Calculated properties

* Al3MoO6 (R-3): r2SCAN+U total magnetic moment per atom 0.0 μ_B/atom
* LiScZrON2 (Imm2): r2SCAN+rVV10 total magnetic moment per atom 0.0 μ_B/atom
* Ag2InGe (Cmcm): r2SCAN total magnetic moment per atom 0.0 μ_B/atom
* IrPtSnSiSb (P-3m1): r2SCAN+rVV10 total magnetic moment per atom 0.0 μ_B/atom
* Nb2VSe9 (P21/m): r2SCAN+rVV10 total magnetic moment per atom 0.0 μ_B/atom
* Nb3CrMn2Ge3 (Amm2): LDA total magnetic moment per atom 0.0 μ_B/atom
* KBaMnFeVO5(PO4) (C2/m): r2SCAN+U total magnetic moment per atom 0.0 μ_B/atom
* CoSnSi2 (P-1): r2SCAN total magnetic moment per atom 0.0 μ_B/atom
* Be2PdCl6 (C2/m): optB86b-vdW total magnetic moment per atom 0.0 μ_B/atom
* Nb2Cr4C3 (Amm2): r2SCAN total magnetic moment per atom 0.0 μ_B/atom
* CaMg2Se3 (I4/mmm): r2SCAN+rVV10 total magnetic moment per atom 0.0 μ_B/atom
* Th5CdAs4 (I4/m): r2SCAN+rVV10 total magnetic moment per atom 0.0 μ_B/atom
* Mn2Be (I4/mcm): PBEsol total magnetic moment per atom 0.0 μ_B/atom
* Ca2Fe2TaN5 (P21): r2SCAN total magnetic moment per atom 0.0 μ_B/atom
* La2Cr2B3 (P-42m): r2SCAN total magnetic moment per atom 0.0 μ_B/atom
* ZrNb2O7 (P21/c): r2SCAN+rVV10 total magnetic moment per atom 0.0 μ_B/atom
* CuGaO3 (P21/m): r2SCAN total magnetic moment per atom 0.0 μ_B/atom
* Ni4Pd5Au3 (P4/mmm): r2SCAN (remark: the magnetic order is undecided) total magnetic moment per atom 0.3 μ_B/atom
* FePd6 (C2/m): r2SCAN total magnetic moment per atom 0.8 μ_B/atom
* NiCoO3 (Fddd): r2SCAN+U total magnetic moment per atom 0.0 μ_B/atom
* SrBe3O4 (P-62c): r2SCAN total magnetic moment per atom 0.0 μ_B/atom
* NiMnTe3 (R-3): r2SCAN+rVV10 (remark: the magnetic order is undecided) total magnetic moment per atom 0.7 μ_B/atom
* MgTi2Au (P21/m): r2SCAN total magnetic moment per atom 0.0 μ_B/atom
* CoPdSn (P4/nmm): r2SCAN total magnetic moment per atom 0.0 μ_B/atom